DFT results

When monoclinic In₂GaAs₃ (No. 12) ((001) in-plane biaxial strain of +2%) is calculated with SevenNet-0 (machine-learned potential) (remark: doubtful: this method may have relaxed the cell to another structure than the given one), the E_strained − E_unstrained is 3.937 meV/atom and the average in-plane stress (tensile positive) is 1.316 GPa.
When monoclinic Ba₂SrPbS₄ (No. 10) is calculated with PET-MAD-S 1.6+D3(BJ) (machine-learned potential) (remark: without LO-TO splitting), the highest phonon wavenumber at q = 0 (without LO–TO splitting) is 244 cm^-1.
When tetragonal PbB₂S₄ (No. 97) is calculated with PBEsol, the modulus of rigidity (Hill average) is 28.32 GPa, the modulus of elasticity (Hill average) is 72.10 GPa, the C11 is 80.70 GPa, the C12 is 34.72 GPa and the C13 is 24.94 GPa.
When TaCu (P21/m) is calculated with r²SCAN, the E_form is 0.1 eV per atom.